Calculated properties

DFT (PBEsol) gives CaGa2Se4 (space group P-42m) (remark: without LO-TO splitting) a highest zone-center phonon frequency of 276 cm-1.
DFT (PBEsol) gives BiO5V (space group C2/c) ((001)-plane biaxial strain: +1.5%, cell clamped out of plane) (remark: without LO-TO splitting) a highest zone-center phonon frequency of 872 cm-1.
r2SCAN meta-GGA gives BCaCo3 (space group Pm-3m) (remark: doubtful: the cell's symmetry or starting geometry may have kept it from a lower structure; without LO-TO splitting) a highest zone-center phonon frequency of 586 cm-1.
DFT (PBEsol) predicts that CsHF (space group C2/m) (remark: without LO-TO splitting) has a highest zone-center phonon frequency of 4047 cm-1.